Computed values

- Sc-Au-Al compound ScAuAl in P$\bar{6}$2c, neutral Al vacancy, supercell size: 36 atoms, reference: pure elements: r²SCAN (remark: doubtful: it includes the strain energy of another functional's geometry) defect formation energy 2.02 eV
- PdZrMoSe$_{6}$ (palladium zirconium molybdenum selenide) in Cm, neutral B interstitial, supercell size: 27 atoms, reference: pure elements: optB88-vdW (remark: doubtful: it includes the strain energy of another functional's geometry) defect formation energy 1.64 eV
- LuCo$_{3}$B$_{2}$ (lutetium cobalt boride) in P6/mmm, neutral Co vacancy, supercell size: 36 atoms, reference: pure elements: r2SCAN+rVV10 defect formation energy 2.36 eV
- Pd-Au-Sn compound Pd$_{8}$AuSn$_{6}$ in R$\bar{3}$, neutral Pd vacancy (8-fold site), supercell size: 30 atoms, reference: pure elements: DFT-LDA (remark: doubtful: it includes the strain energy of another functional's geometry) defect formation energy 1.25 eV
- Li$_{2}$PdBr$_{6}$ (lithium palladium bromide) in P$\bar{3}$1m, neutral H interstitial, supercell size: 27 atoms, reference: pure elements: DFT-LDA (remark: doubtful: it includes the strain energy of another functional's geometry) defect formation energy 0.01 eV
- Ba-Pd-Bi compound BaPd$_{2}$Bi$_{3}$ in R$\bar{3}$m, neutral N interstitial, supercell size: 24 atoms, reference: pure elements: GGA-PBEsol defect formation energy 2.97 eV
- Hf-Mo-Ga compound HfMoGa$_{6}$ in P4/mmm, neutral antisite Ga on the Mo sublattice, supercell size: 32 atoms, reference: pure elements: HSE (remark: doubtful: it includes the strain energy of another functional's geometry) defect formation energy 1.49 eV
- Ni-Au-Cu compound NiAu$_{5}$Cu$_{6}$ in Cmmm, neutral Au vacancy (site 1 of 3), supercell size: 36 atoms, reference: pure elements: MACE-MPA-0 (machine-learned potential) defect formation energy 0.93 eV
- HfTaPd6 in P63/mmc, neutral Pd-on-Ta antisite, 48-atom cell, from the pure elements: r2SCAN+D3(BJ)-ATM defect formation energy 0.19 eV
- Al$_{4}$CN$_{2}$O in I$\bar{4}$2m, neutral N vacancy, supercell size: 40 atoms, reference: pure elements: r2SCAN+D3(BJ) defect formation energy 6.11 eV
- Mg-Sc-Ag compound Mg$_{2}$Sc$_{3}$Ag$_{3}$ in P$\bar{1}$, neutral antisite Ag on the Sc sublattice (next to 6 Ag, 4 Mg and 4 Sc), supercell size: 32 atoms, reference: pure elements: HSE (remark: doubtful: it includes the strain energy of another functional's geometry) defect formation energy 0.31 eV
- CuB2SnO6 in P-1, neutral Cu-on-B antisite, 30-atom cell, from the pure elements: r²SCAN defect formation energy 7.09 eV
- Cs2NbSBr5 in I4mm, neutral Br-on-S antisite, 36-atom cell, from the pure elements: HSE (remark: doubtful: it includes the strain energy of another functional's geometry) defect formation energy -0.74 eV
- Sn2Si4C5Ge in P2, neutral Sn interstitial, 48-atom cell, from the pure elements: HSE (remark: doubtful: it includes the strain energy of another functional's geometry) defect formation energy 6.01 eV
- Al4NPAs2 in Pmm2, neutral As-on-Al antisite (next to 1 N), 32-atom cell, from the pure elements: MACE-MPA-0 (machine-learned potential) defect formation energy 2.12 eV
- Zr$_{5}$Sn$_{3}$C (zirconium tin carbide) in P6$_{3}$/mcm, neutral Zr vacancy (17-fold site), supercell size: 36 atoms, reference: pure elements: PET-MAD-S 1.6 (machine-learned potential) defect formation energy 4.03 eV